polar Pca2₁ phase of HfO₂ with 6.25 cat.% B and compensating vacancies on 1.56% of O sites, unstressed, one Hf₃₀B₂O₆₃ SQS, uniform polarization inversion, SA-type oxygen displacement across the cation planes, Pbcm structure on the path / DFT (PBEsol) (remark: the same calculation in r2SCAN+rVV10 missed its lab check; real films switch at far lower fields) / forward-switching intrinsic Ec, from the steepest gradient of the energy–polarization path: 39.0 MV/cm / homogeneous-switching coercive field from the path's steepest slope, backward: 24.9 MV/cm
wurtzite GaN with In on 50% of the cation sites, stress-free, one quasi-random Ga24In24N48 cell, uniform polarization reversal through the layered hexagonal structure / r2SCAN+rVV10 (remark: this method missed its lab check; real films switch at far lower fields) / forward-switching intrinsic Ec, from the steepest gradient of the energy–polarization path: 33.2 MV/cm / homogeneous-switching coercive field from the path's steepest slope, backward: 33.1 MV/cm
polar Pca2₁ phase of HfO₂ with 3.12 cat.% Ni and compensating vacancies on 1.56% of O sites, unstressed, one Hf₃₁NiO₆₃ SQS, uniform polarization inversion, SA-type oxygen displacement across the cation planes, Pbcm structure on the path / DFT (PBEsol) (remark: the same calculation in r2SCAN+rVV10 missed its lab check; real films switch at far lower fields) / forward-switching intrinsic Ec, from the steepest gradient of the energy–polarization path: 17.3 MV/cm / homogeneous-switching coercive field from the path's steepest slope, backward: 17.4 MV/cm
polar orthorhombic (Pca21) HfO₂ with Sn on 12.5% of the cation sites, stress-free, single Hf₂₈Sn₄O₆₄ special quasirandom structure, collective polarization reversal through the nonpolar tetragonal intermediate / DFT-LDA (remark: the same calculation in r2SCAN+rVV10 missed its lab check; the tetragonal structure is no minimum here, so the path may pass by others; real films switch at far lower fields) / forward-switching intrinsic Ec, from the steepest gradient of the energy–polarization path: 15.8 MV/cm / homogeneous-switching coercive field from the path's steepest slope, backward: 16.4 MV/cm
polar orthorhombic (Pca21) ZrO2 with Sc on 6.25% of the cation sites and Ta on 6.25% of the cation sites, stress-free, one quasi-random Zr28Sc2Ta2O64 cell, uniform polarization reversal with the polar and spacer layers swapping roles / r2SCAN+rVV10 (remark: this method missed its lab check; another path to the same state is lower; real films switch at far lower fields) / forward-switching intrinsic Ec, from the steepest gradient of the energy–polarization path: 15.0 MV/cm / homogeneous-switching coercive field from the path's steepest slope, backward: 14.3 MV/cm
polar orthorhombic (Pca21) ZrO₂ with Ge on 6.25% of the cation sites, (001) film, 0% biaxial strain, Zr₃₀Ge₂O₆₄ SQS cell, homogeneous polarization switching via the tetragonal phase / r2SCAN meta-GGA (remark: the same calculation in r2SCAN+rVV10 missed its lab check; real films switch at far lower fields) / forward-switching intrinsic Ec, from the steepest gradient of the energy–polarization path: 7.4 MV/cm / homogeneous-switching coercive field from the path's steepest slope, backward: 5.7 MV/cm
polar orthorhombic (Pca21) ZrO2 with La on 6.25% of the cation sites, Ti on 3.12% of the cation sites and compensating vacancies on 1.56% of the O sites, stress-free, one quasi-random Zr29La2TiO63 cell, uniform polarization reversal with the polar and spacer layers swapping roles / DFT-LDA (remark: the same calculation in r2SCAN+rVV10 missed its lab check; real films switch at far lower fields) / forward-switching intrinsic Ec, from the steepest gradient of the energy–polarization path: 6.5 MV/cm / homogeneous-switching coercive field from the path's steepest slope, backward: 6.4 MV/cm
polar orthorhombic (Pca21) Hf0.5Zr0.5O2 with Ga on 3.12% of the cation sites, Sc on 3.12% of the cation sites and compensating vacancies on 1.56% of the O sites, stress-free, one quasi-random Hf15Zr15GaScO63 cell, uniform polarization reversal through the tetragonal structure / DFT (PBEsol) (remark: the same calculation in r2SCAN+rVV10 missed its lab check; real films switch at far lower fields) / forward-switching intrinsic Ec, from the steepest gradient of the energy–polarization path: 10.5 MV/cm / homogeneous-switching coercive field from the path's steepest slope, backward: 6.8 MV/cm
ZrO₂ (polar orthorhombic, No. 29) doped with Gd on 3.12% of cation sites and F on 1.56% of anion sites, unstressed, one Zr₃₁GdO₆₃F SQS, uniform polarization inversion, SA-type oxygen displacement across the cation planes, Pbcm structure on the path / r2SCAN meta-GGA (remark: the same calculation in r2SCAN+rVV10 missed its lab check; real films switch at far lower fields) / forward-switching intrinsic Ec, from the steepest gradient of the energy–polarization path: 14.3 MV/cm / homogeneous-switching coercive field from the path's steepest slope, backward: 14.3 MV/cm
polar orthorhombic (Pca21) Hf0.5Zr0.5O2 with Sc on 6.25% of the cation sites and compensating vacancies on 1.56% of the O sites, (111) film at -3% biaxial strain, one quasi-random Hf15Zr15Sc2O63 cell, uniform polarization reversal with oxygen crossing the cation planes, through Pbcm / r2SCAN+rVV10 (remark: this method missed its lab check; real films switch at far lower fields) / forward-switching intrinsic Ec, from the steepest gradient of the energy–polarization path: 16.4 MV/cm / homogeneous-switching coercive field from the path's steepest slope, backward: 15.1 MV/cm
polar o-phase of HfO₂ (Pca2₁), (101)-oriented film under 0% epitaxial (biaxial) strain, coherent polarization switching through the tetragonal phase / r2SCAN meta-GGA (remark: the same calculation in r2SCAN+rVV10 missed its lab check; real films switch at far lower fields) / forward-switching intrinsic Ec, from the steepest gradient of the energy–polarization path: 19.9 MV/cm / homogeneous-switching coercive field from the path's steepest slope, backward: 19.7 MV/cm
polar orthorhombic (Pca21) ZrO2 with Ce on 12.5% of the cation sites, with the dopants filling adjacent cation planes in turn, normal to the polar phase's b axis, stress-free, Zr28Ce4O64 cell, uniform polarization reversal with oxygen crossing the cation planes, through Pbcm / DFT-LDA (remark: the same calculation in r2SCAN+rVV10 missed its lab check; real films switch at far lower fields) / forward-switching intrinsic Ec, from the steepest gradient of the energy–polarization path: 13.2 MV/cm / homogeneous-switching coercive field from the path's steepest slope, backward: 13.2 MV/cm
wurtzite GaN doped with 8.33% Gd on the cation sites, (0001) epitaxial film, biaxial strain of +1%, alloy modelled by one Ga₄₄Gd₄N₄₈ SQS, spatially uniform P reversal passing through hexagonal BN-like layers / r2SCAN+rVV10 (remark: this method missed its lab check; real films switch at far lower fields) / forward-switching intrinsic Ec, from the steepest gradient of the energy–polarization path: 38.4 MV/cm / homogeneous-switching coercive field from the path's steepest slope, backward: 38.4 MV/cm
wurtzite GaN doped with 4.17% B on the cation sites, (0001) epitaxial film, biaxial strain of 0%, alloy modelled by one Ga₄₆B₂N₄₈ SQS, spatially uniform P reversal passing through hexagonal BN-like layers / DFT-LDA (remark: the same calculation in r2SCAN+rVV10 missed its lab check; real films switch at far lower fields) / forward-switching intrinsic Ec, from the steepest gradient of the energy–polarization path: 44.0 MV/cm / homogeneous-switching coercive field from the path's steepest slope, backward: 44.0 MV/cm
HfO₂ (polar orthorhombic, No. 29) doped with Sc on 3.12% of cation sites and F on 1.56% of anion sites, stress-free, single Hf₃₁ScO₆₃F special quasirandom structure, collective polarization reversal through the nonpolar tetragonal intermediate / r2SCAN meta-GGA (remark: the same calculation in r2SCAN+rVV10 missed its lab check; real films switch at far lower fields) / forward-switching intrinsic Ec, from the steepest gradient of the energy–polarization path: 22.4 MV/cm / homogeneous-switching coercive field from the path's steepest slope, backward: 20.8 MV/cm
charge-compensated Al/Sc co-doped polar orthorhombic ZrO₂ (Pca2_1) with Al on 3.12% and Sc on 3.12% of cation sites and vacancies on 1.56% of O sites, stress-free, single Zr₃₀AlScO₆₃ special quasirandom structure, collective polarization reversal through the nonpolar tetragonal intermediate / DFT-LDA (remark: the same calculation in r2SCAN+rVV10 missed its lab check; real films switch at far lower fields) / forward-switching intrinsic Ec, from the steepest gradient of the energy–polarization path: 10.5 MV/cm / homogeneous-switching coercive field from the path's steepest slope, backward: 8.5 MV/cm
polar o-phase of ZrO₂ (Pca2₁), (001)-oriented film under -2% epitaxial (biaxial) strain, coherent polarization switching through the tetragonal phase / DFT-LDA (remark: the same calculation in r2SCAN+rVV10 missed its lab check; real films switch at far lower fields) / forward-switching intrinsic Ec, from the steepest gradient of the energy–polarization path: 11.1 MV/cm / homogeneous-switching coercive field from the path's steepest slope, backward: 11.1 MV/cm
polar orthorhombic (Pca21) HfO2 with Ce on 6.25% of the cation sites, stress-free, one quasi-random Hf30Ce2O64 cell, uniform polarization reversal with the polar and spacer layers swapping roles / DFT-LDA (remark: the same calculation in r2SCAN+rVV10 missed its lab check; another path to the same state is lower; real films switch at far lower fields) / forward-switching intrinsic Ec, from the steepest gradient of the energy–polarization path: 20.7 MV/cm / homogeneous-switching coercive field from the path's steepest slope, backward: 20.7 MV/cm
polar Pca2₁ phase of Hf₀.₅Zr₀.₅O₂ with 6.25 cat.% Gd and compensating vacancies on 1.56% of O sites, unstressed, one Hf₁₅Zr₁₅Gd₂O₆₃ SQS, uniform polarization inversion, SA-type oxygen displacement across the cation planes, Pbcm structure on the path / r2SCAN meta-GGA (remark: the same calculation in r2SCAN+rVV10 missed its lab check; real films switch at far lower fields) / forward-switching intrinsic Ec, from the steepest gradient of the energy–polarization path: 17.7 MV/cm / homogeneous-switching coercive field from the path's steepest slope, backward: 16.9 MV/cm
wurtzite AlN doped with 8.33% La on the cation sites, zero pressure, single Al₄₄La₄N₄₈ SQS realization, uniform (no nucleation or domain walls) switching through the layered hexagonal structure / DFT (PBEsol) (remark: the same calculation in r2SCAN+rVV10 missed its lab check; real films switch at far lower fields) / forward-switching intrinsic Ec, from the steepest gradient of the energy–polarization path: 27.8 MV/cm / homogeneous-switching coercive field from the path's steepest slope, backward: 27.4 MV/cm
polar Pca2₁ HfO₂ with cation-site fractions of 6.25% La and 6.25% Ta, fully relaxed at zero stress, one Hf₂₈La₂Ta₂O₆₄ special quasirandom structure, uniform switching path that exchanges the polar and spacer layers / r2SCAN+rVV10 (remark: this method missed its lab check; another path to the same state is lower; real films switch at far lower fields) / forward-switching intrinsic Ec, from the steepest gradient of the energy–polarization path: 12.5 MV/cm / homogeneous-switching coercive field from the path's steepest slope, backward: 13.6 MV/cm
layer-ordered wurtzite AlN with B on 8.33% of cation sites, all in every second (0001) cation layer, Al₄₄B₄N₄₈ cell at zero stress, uniform ferroelectric switching through the h-BN-like structure / DFT-LDA (remark: the same calculation in r2SCAN+rVV10 missed its lab check; real films switch at far lower fields) / forward-switching intrinsic Ec, from the steepest gradient of the energy–polarization path: 30.9 MV/cm / homogeneous-switching coercive field from the path's steepest slope, backward: 30.9 MV/cm
polar orthorhombic (Pca21) HfO2 with La on 12.5% of the cation sites and W on 6.25% of the cation sites, stress-free, one quasi-random Hf26La4W2O64 cell, uniform polarization reversal with oxygen crossing the cation planes, through Pbcm / DFT (PBEsol) (remark: the same calculation in r2SCAN+rVV10 missed its lab check; real films switch at far lower fields) / forward-switching intrinsic Ec, from the steepest gradient of the energy–polarization path: 17.9 MV/cm / homogeneous-switching coercive field from the path's steepest slope, backward: 21.0 MV/cm
polar Pca2₁ phase of ZrO₂ with 3.12 cat.% Sr and compensating vacancies on 1.56% of O sites, (001) film, +2% biaxial strain, Zr₃₁SrO₆₃ SQS cell, homogeneous polarization switching via Pbcm with O crossing the cation planes / r2SCAN meta-GGA (remark: the same calculation in r2SCAN+rVV10 missed its lab check; real films switch at far lower fields) / forward-switching intrinsic Ec, from the steepest gradient of the energy–polarization path: 15.1 MV/cm / homogeneous-switching coercive field from the path's steepest slope, backward: 15.1 MV/cm
wurtzite AlN doped with 16.7% B on the cation sites, (0001) epitaxial film, biaxial strain of +3%, alloy modelled by one Al₄₀B₈N₄₈ SQS, spatially uniform P reversal passing through hexagonal BN-like layers / r2SCAN meta-GGA (remark: the same calculation in r2SCAN+rVV10 missed its lab check; real films switch at far lower fields) / forward-switching intrinsic Ec, from the steepest gradient of the energy–polarization path: 30.4 MV/cm / homogeneous-switching coercive field from the path's steepest slope, backward: 27.8 MV/cm
polar orthorhombic (Pca21) HfO2 with La on 3.12% of the cation sites and Nb on 3.12% of the cation sites, stress-free, one quasi-random Hf30LaNbO64 cell, uniform polarization reversal with the polar and spacer layers swapping roles / r2SCAN+rVV10 (remark: this method missed its lab check; another path to the same state is lower; real films switch at far lower fields) / forward-switching intrinsic Ec, from the steepest gradient of the energy–polarization path: 14.5 MV/cm / homogeneous-switching coercive field from the path's steepest slope, backward: 15.3 MV/cm
polar Pca2₁ phase of Hf₀.₅Zr₀.₅O₂ with 6.25 cat.% Ga and compensating vacancies on 1.56% of O sites, (001) film with εxx = εyy = -3% in the film plane, one Hf₁₅Zr₁₅Ga₂O₆₃ SQS supercell, homogeneous reversal, former spacer layers carrying the polarization afterwards and former polar layers acting as spacers / DFT-LDA (remark: the same calculation in r2SCAN+rVV10 missed its lab check; real films switch at far lower fields) / forward-switching intrinsic Ec, from the steepest gradient of the energy–polarization path: 10.0 MV/cm / homogeneous-switching coercive field from the path's steepest slope, backward: 6.1 MV/cm
wurtzite AlN with 12.5% Ca and 12.5% Hf on the cation sublattice, zero pressure, single Al₃₆Ca₆Hf₆N₄₈ SQS realization, uniform (no nucleation or domain walls) switching through the layered hexagonal structure / DFT (PBEsol) (remark: the same calculation in r2SCAN+rVV10 missed its lab check; real films switch at far lower fields) / forward-switching intrinsic Ec, from the steepest gradient of the energy–polarization path: 16.9 MV/cm / homogeneous-switching coercive field from the path's steepest slope, backward: 15.5 MV/cm
wurtzite AlN doped with 33.3% Sc on the cation sites, (0001) epitaxial film, biaxial strain of -3%, alloy modelled by one Al₃₂Sc₁₆N₄₈ SQS, spatially uniform P reversal passing through hexagonal BN-like layers / r2SCAN+rVV10 (remark: this method missed its lab check; real films switch at far lower fields) / forward-switching intrinsic Ec, from the steepest gradient of the energy–polarization path: 36.2 MV/cm / homogeneous-switching coercive field from the path's steepest slope, backward: 36.2 MV/cm
Hf₀.₅Zr₀.₅O₂ (polar orthorhombic, No. 29) doped with Nb on 12.5% of cation sites and N on 6.25% of anion sites, stress-free, single Hf₁₄Zr₁₄Nb₄O₆₀N₄ special quasirandom structure, collective polarization reversal through the nonpolar tetragonal intermediate / r2SCAN+rVV10 (remark: this method missed its lab check; the tetragonal structure is distorted; real films switch at far lower fields) / forward-switching intrinsic Ec, from the steepest gradient of the energy–polarization path: 12.2 MV/cm / homogeneous-switching coercive field from the path's steepest slope, backward: 14.0 MV/cm
polar orthorhombic (Pca21) Hf0.5Zr0.5O2 with Y on 6.25% of the cation sites, Ga on 6.25% of the cation sites and compensating vacancies on 3.12% of the O sites, stress-free, one quasi-random Hf14Zr14Y2Ga2O62 cell, uniform polarization reversal with oxygen crossing the cation planes, through Pbcm / DFT (PBEsol) (remark: the same calculation in r2SCAN+rVV10 missed its lab check; real films switch at far lower fields) / forward-switching intrinsic Ec, from the steepest gradient of the energy–polarization path: 19.1 MV/cm / homogeneous-switching coercive field from the path's steepest slope, backward: 10.7 MV/cm
polar Pca2₁ phase of Hf₀.₅Zr₀.₅O₂ with 12.5 cat.% Bi and compensating vacancies on 3.12% of O sites, stress-free, single Hf₁₄Zr₁₄Bi₄O₆₂ special quasirandom structure, collective polarization reversal through the nonpolar tetragonal intermediate / r2SCAN+rVV10 (remark: this method missed its lab check; real films switch at far lower fields) / forward-switching intrinsic Ec, from the steepest gradient of the energy–polarization path: 10.5 MV/cm / homogeneous-switching coercive field from the path's steepest slope, backward: 8.5 MV/cm